DFT results

Task: estimate the r²SCAN result for InPS2Se2 [C2].
Answer: hole effective mass (harmonic mean over directions) 0.751 m_0

Q: What does HSE06 give for a (0 1 0) slab of ordered InP0.2As0.2Sb0.6 [Imm2] (8.9 Å thick film)?
A: The CBM depth below vacuum is 3.82 eV.

Task: estimate the HSE06 result for the (11-20) surface of In2Ga2AsSb3 [P3m1] (4.4 Å film).
Answer: calculated band gap 2.06 eV

Task: estimate the PBEsol result for a Rh substitutional on In in orthorhombic perovskite LaInO3 (substituted fraction x = 1/8).
Answer: energy of substitution 2.12 eV

Q: What does HSE06 give for a Hf substitutional on Mg in MgCu2SiS4 [Pmn2_1] (substituted fraction x = 1/4)?
A: The lattice parameter a is 7.617 Å, the unit cell dimension b is 6.492 Å, the c is 6.173 Å, the average bond length at the dopant site (4 nearest neighbors) is 2.471 Å and the relative variation of the volume per atom is 0.553 %.

Q: What does HSEsol give for a (100)-oriented slab of Pt4Ni5 (thickness ≈ 8 Å, indexed as {110} in the underlying cubic cell, Fe substituted for the outermost Ni) (remark: doubtful: the cells may be in different spin or electronic states, so their differences needn't come from the stated change)?
A: The DOS within ~0.2 eV of E_F is 0.357 states/eV per atom, the spin polarization near the Fermi level is -26.43 % and the maximum local spin moment is 3.559 Bohr magnetons.

Q: What does MACE-MPA-0 (machine-learned potential) give for Pd6AgAl2 [Fmmm]?
A: The volume is 15.3 Å3/atom.

Q: What does r²SCAN+SOC give for a (11-20) slab of FrZnBi [P-6m2] (11.7 Å thick film)?
A: The CBM depth below vacuum is 2.70 eV.

Task: estimate the PBEsol result for Ga substituting for Al (site 8 of 15) in Co4Al13 [Pnnm] (1 in 78).
Answer: energy of substitution 0.25 eV

Task: estimate the mBEEF result for a neutral Sc-on-Al antisite in Mg4Sc5Al [P4/mmm] (40-atom simulation cell).
Answer: DOS within ~0.4 eV of E_F 0.955 states/eV per atom

Task: estimate the r²SCAN result for Hf5Ni [P2/m].
Answer: DOS within ~0.4 eV of E_F 1.052 states/eV per atom

Task: estimate the r²SCAN result for a (110)-oriented slab of MgGeO3 (~8 Å thick, outermost O replaced by Se).
Answer: CBM depth below vacuum 5.00 eV

Q: What does HISS give for Al3PSb2 [P3m1]?
A: The calculated largest energy gap near the Fermi level is 1.266 eV and the calculated gap between the highest occupied and lowest unoccupied levels is 1.266 eV.

Q: What does HSE06 give for a neutral P vacancy (site 6 of 8) in InGa2Al5P8 [Pm] (32-atom cell) (remark: doubtful)?
A: The calculated largest energy gap near the Fermi level is 0.819 eV, the total spin magnetic moment of the cell is 0.500 Bohr magnetons and the maximum local spin moment is 0.069 Bohr magnetons.

Task: estimate the r²SCAN result for CaCrMnP2 [I-4m2].
Answer: DOS within ~0.4 eV of E_F 0.452 states/eV per atom, spin polarization near the Fermi level -21.14 % and maximum local spin moment 2.158 Bohr magnetons

Task: estimate the SevenNet-0 (machine-learned potential) result for Mg2Cu4SiGeS6Se2 [Cm].
Answer: G_H 20.50 GPa, modulus of elasticity (Hill average) 55.78 GPa, highest Gamma-point phonon wavenumber of the calculated cell 445.4 1/cm, mixing enthalpy with respect to Cm MgCu2SiS3Se and Cm MgCu2GeS3Se 0.857 meV/atom, ν_VRH 0.361 and longitudinal acoustic velocity (polycrystalline average) 4.920 km/s

Q: What does r²SCAN give for Fe substituting for Ca (site 1 of 2) in Ca3V2O8 [C2/m] (1 in 12)?
A: The total spin magnetic moment of the cell is 4 Bohr magnetons and the maximum local spin moment is 3.578 Bohr magnetons.

Task: estimate the mBEEF result for a (001)-oriented slab of Mn4Al3 (~10 Å slab cut parallel to the {100} planes of the cubic parent structure).
Answer: work function φ 3.68 eV

Q: What does r²SCAN give for a Cu substitutional on Pd in Cs2PdSb2 [C2/c] (substituted fraction x = 1/6)?
A: The lattice parameter a is 7.703 Å, the unit cell dimension b is 15.18 Å, the c is 6.792 Å, the average bond length at the dopant site (4 nearest neighbors) is 2.619 Å and the relative variation of the volume per atom is -0.914 %.

Q: What does vdW-DF-C09 give for La3NPSb [P21/m]?
A: The calculated gap between the highest occupied and lowest unoccupied levels is 0.000 eV.

Q: What does HSE06 give for a (1 0 0) slab of Pd3Au [I4/mmm] (3.9 Å thick film) (remark: doubtful: it includes the strain energy of another functional's geometry)?
A: The surface energy per unit area is 1.39 J m⁻².

Q: What does PET-OMat-S (machine-learned potential) give for a neutral Y interstitial in Y6RuI10 [P-1] (34-atom cell, from the pure elements)?
A: The formation energy E_f is 0.64 eV.

Task: estimate the r²SCAN+rVV10 result for a P substitutional on S (site 2 of 4) in ordered Mg0.4Cd0.6S0.8Se0.2 [Imm2] (substituted fraction x = 1/20).
Answer: energy of substitution 2.82 eV

Task: estimate the Stillinger-Weber (force field) result for ordered CdTe0.25Se0.5S0.25 [Cm].
Answer: compression modulus 52 GPa

Task: estimate the HSE12 result for Mg5Zn3 [P63/mcm].
Answer: DOS within ~0.4 eV of E_F 0.283 states/eV per atom

Q: What does HSE06 give for a (1 1 0) slab of CdGaNO [Pca2_1] (8.9 Å thick film)?
A: The average nearest-neighbor distance ⟨d_NN⟩ is 1.939 Å, the slab thickness between the outermost nuclei is 8.002 Å and the shortest nearest-neighbor distance is 1.815 Å.

Task: estimate the PBEsol result for Cr9Li2Si16 [P1] (long dopant–dopant distance) (remark: doubtful).
Answer: binding energy E_b of the defect pair (negative for attraction) 0.418 eV

Q: What does SevenNet-0+D3(BJ) (machine-learned potential) give for Pb2TiRuO6 [Pm]?
A: The E_form is -1.66 eV atom⁻¹.

Task: estimate the r²SCAN+SOC result for a S substitutional on N in Zr6NO [R-3] (substituted fraction x = 1/4).
Answer: DOS within ~0.4 eV of E_F 0.585 states/eV per atom

Task: estimate the r²SCAN+SOC result for an In substitutional on Sn (site 2 of 4) in SnGe2 [Pmm2] (substituted fraction x = 1/8).
Answer: DOS within ~0.4 eV of E_F 0.093 states/eV per atom

Task: estimate the r²SCAN result for a neutral O interstitial in AlZrTaO6 [P4_2nm] (36 atoms per supercell, pure elements as reference).
Answer: formation energy E_f 1.40 eV

Task: estimate the LDA result for the (100) surface of YNiGe2 [Cmcm] (10.1 Å film).
Answer: work function φ 4.18 eV